{"formula": "α-cristobalite SiO2(101) with 4.9 single silanols per nm²", "case": "C atom (in C10H23MoN3; bonded to 2 H and N) of the adsorbed product of the step O-Mo(NtBu)2(NMe2)* + O → O-Mo(NtBu)2(NMeCH2)* + OH (earlier: Mo(NtBu)2(NMe2)2 binds at O-H and loses NMe2 as HNMe2), coverage 0.61 per nm²", "xc": "r2SCAN on r2SCAN+rVV10 geometries", "remark": "the product may have lower forms; less sure, as electrons probably drifted into a level that the hole pulls down", "Q_Bader of C (final state, incl. core-hole charge) [e]": -0.57, "C local magnetic moment (spin part, with core hole) [μB]": 0.24, "adsorbate Bader electron gain in the core-hole state (overstates charge transfer)": 0.16}
{"formula": "bare Ru(0001)", "case": "C atom (bonded to O and Co, and to 3 Ru of the surface; one of 2 alike) of intact adsorbed CoCp(CO)2, coverage 0.99 per nm²", "xc": "r2SCAN on r2SCAN+rVV10 geometries", "remark": "at best metastable, as a reacted form is lower", "ground-state Bader charge of C [e]": 0.41, "Q_Bader of C (final state, incl. core-hole charge) [e]": -0.29, "adsorbate Bader electron gain in the core-hole state (overstates charge transfer)": 1.10}
{"formula": "hydroxylated monoclinic HfO2(-111), with 2.3 terminal OH and 2.3 bridging OH per nm²", "case": "C atom (bonded to 3 H and Al; C-Al 1.98 Å) of intact adsorbed AlMe2Cl, coverage 0.76 per nm²", "xc": "r2SCAN on r2SCAN+rVV10 geometries", "ground-state Bader charge of C [e]": -0.67, "Q_Bader of C (final state, incl. core-hole charge) [e]": -1.36, "adsorbate Bader electron gain in the core-hole state (overstates charge transfer)": 0.14}
{"formula": "hydroxylated monoclinic ZrO2(-111) surface (4.5 bridging OH/nm²)", "case": "C atom (bonded to 3 H and Si; one of 3 alike) of intact adsorbed SiMe3Cl, 0.75 nm⁻² coverage", "xc": "r2SCAN on r2SCAN+rVV10 geometries", "remark": "at best metastable, as a reacted form is lower", "ground-state Bader charge of C [e]": -0.76, "Q_Bader of C (final state, incl. core-hole charge) [e]": -1.40, "adsorbate Bader electron gain in the core-hole state (overstates charge transfer)": 0.06, "spread of initial-state C 1s binding-energy shifts over like sites (maximum minus minimum) [eV]": 0.19}
{"formula": "bare Mo(110) slab", "case": "C atom (bonded to H and 2 N, and to Mo of the surface) of intact adsorbed imidazole, 0.89 nm⁻² coverage", "xc": "r2SCAN on r2SCAN+rVV10 geometries", "ground-state Bader charge of C [e]": 0.37, "Q_Bader of C (final state, incl. core-hole charge) [e]": -0.47, "adsorbate Bader electron gain in the core-hole state (overstates charge transfer)": 0.79}
{"formula": "(0001)-oriented β-Si3N4 with surface concentrations of 6.0 × 10¹⁴ NH2/cm² and 6.0 × 10¹⁴ NH/cm²", "case": "C atom (in C5H7O2, which has no bond to the surface; bonded to O and 2 C; one of 2 alike) of reacted acetylacetone (enol) (split into C5H7O2 (with no bond to the surface) and H (on N)), 0.67 nm⁻² coverage", "xc": "r2SCAN on r2SCAN+rVV10 geometries", "remark": "other products may be lower", "ground-state Bader charge of C [e]": 0.83, "Q_Bader of C (final state, incl. core-hole charge) [e]": -0.29, "adsorbate Bader electron gain in the core-hole state (overstates charge transfer)": 0.10}
{"formula": "bare Si(100), with buckled dimers (p(2×2))", "case": "C atom (bonded to O, and to Si of the surface) of intact adsorbed CO, coverage 0.85 per nm²", "xc": "r2SCAN on r2SCAN+rVV10 geometries", "ground-state Bader charge of C [e]": 0.67}
{"formula": "α-Al2O3", "case": "C-for-O substitution, charge +2, atom: C with 2 O at 1.54 to 1.60 Å and 3 Al at 2.02 to 2.14 Å, part of the defect", "xc": "r2SCAN", "ground-state Bader charge of C [e]": -0.53}
{"formula": "Cu", "sg": "Fm-3m, no. 225", "case": "interstitial carbon at an extrinsic stacking fault (ESF) on the (111) plane", "xc": "r2SCAN", "Bader charge of C at the lowest-energy site in the fault [e]": -1.01, "nearest-neighbour distance of C at the lowest-energy site in the fault [Å]": 1.906, "Bader charge of C far from the fault [e]": -1.01, "C nearest-neighbour distance far from the fault plane [Å]": 1.906, "relaxation volume far from the fault [Å^3]": 9.6}
{"formula": "Ge", "case": "O–C defect pair (O_i–C_Ge), at the measured lattice, charge 0, atom: C with 4 Ge at 2.05 to 2.11 Å, part of the defect", "xc": "r2SCAN", "ground-state Bader charge of C [e]": -1.18}
{"formula": "bare a-InGaZnO4", "case": "C atom (in C5HF6O2; bonded to O and 2 C; one of 2 alike) of reacted hexafluoroacetylacetone (enol) (split into C5HF6O2 (on In and Zn) and H (on O)), 0.86 nm⁻² coverage", "xc": "r2SCAN on r2SCAN+rVV10 geometries", "remark": "one small patch, and a learned potential made the glass; other products may be lower; less sure, as electrons probably drifted into a level that the hole pulls down", "Q_Bader of C (final state, incl. core-hole charge) [e]": -0.19, "adsorbate Bader electron gain in the core-hole state (overstates charge transfer)": 0.38}
{"formula": "an extra C atom in amorphous Ta36Si14N50", "case": "in one cell, at the most stable site, with nearby atoms Si 1.91, Ta 2.09, Ta 2.25, Ta 2.29, Ta 2.30 Å away", "xc": "r2SCAN", "remark": "a learned potential made the glass", "C net atomic charge (Bader partitioning) [e]": -1.99, "estimated partial volume per C atom [Å^3]": 9.4, "greatest distance moved by a host atom (one of the silicon atoms) [Å]": 1.11}
{"formula": "Ir(111)-(2×2) with 0.25 ML of O in fcc sites", "case": "C atom (bonded to O and 2 C) of intact adsorbed acetone, 0.98 nm⁻² coverage", "xc": "r2SCAN on r2SCAN+rVV10 geometries", "ground-state Bader charge of C [e]": 0.88, "Q_Bader of C (final state, incl. core-hole charge) [e]": -0.23, "adsorbate Bader electron gain in the core-hole state (overstates charge transfer)": 0.98}
{"formula": "bare, unpassivated (100) TiN", "case": "C atom (bonded to 3 H and N; one of 6 alike) of intact adsorbed HfCp(NMe2)3, 0.86 nm⁻² coverage", "xc": "r2SCAN on r2SCAN+rVV10 geometries", "ground-state Bader charge of C [e]": 0.35, "spread of initial-state C 1s binding-energy shifts over like sites (maximum minus minimum) [eV]": 0.25}